With HSE12, we obtain for the (100) surface plane of tetragonal Al4RhIr3 (I4/mmm) (6.3 Å film) a computed band gap Eg of 0.00 eV.